First-principles data

At the r2SCAN ΔSCF on r2SCAN+rVV10 geometries level, a C atom (in a molecule with no bond to the surface; bonded to 4 C) of intact adsorbed tBuCOOH on a-SiO<sub>2</sub> functionalized with OH at 4.1 groups/nm² (coverage = 0.69/nm2) (remark: its lab check passed, but had no case like this; one small patch, and a learned potential made the glass; the surface is metastable, as it has a lower form) shows a C 1s core ionization energy (relative to the vacuum level of the surface with no adsorbate, calibrated using one experimental peak) of 290.96 eV. According to DFT (r2SCAN), a Zn atom (bonded to 4 O; to 5 O without the defect; 2.58 Å from the defect) at interstitial H (charge -1; as a hydroxyl; nearest metals Zn at 2.5 Å, Ga at 2.6 Å, Zn at 2.6 Å, Ga at 2.8 Å and In at 2.8 Å) in amorphous InGaZnO4 (cooled at 270 K/ps) (remark: such values missed their lab check; a learned potential made the glass; it may ionize in a larger cell; metals trap two of the electrons, and in HSE06 such forms are almost never as stable as charge +1) has a nuclear quadrupole coupling constant C_Q of ⁶⁷Zn of 19.6 MHz and an electric field gradient asymmetry parameter of 0.24.